Simulation summary

formula  case  functional  remark  difference in vacuum energy level, positively poled face minus negatively poled face [eV]
substrate-free ZrO₂ film with a thickness of 8 cation layers, cut parallel to the (011) plane of the polar Pca21 crystal  polar axis along c, under -1.5% biaxial strain, clean surfaces  r²SCAN on r²SCAN+rVV10 geometries  not checked against measurements; it may have no barrier to the lower form; only metastable  -1.77